DFT results

Experimentally, GaN (2H, P63mc) has a band gap of 3.39 eV (300 K). GGA-PBEsol predicts that GaN in P4₂/mnm has a calculated smallest direct gap of 1.902 eV.
HSE predicts that HfZrS2Se2 in C2/m has a calculated smallest direct gap of 1.156 eV.